CuTa12Mo11O48 (No. 1); r²SCAN+U; density: 7.84 g/cm³; energy above competing phases: 39 meV/atom
SrAu5 (No. 191); DFT-r2SCAN; density: 13.92 g/cm³; energy above competing phases: -36 meV/atom; cohesive energy: 3.64 eV/atom; states at Fermi level: 0.34 per eV per atom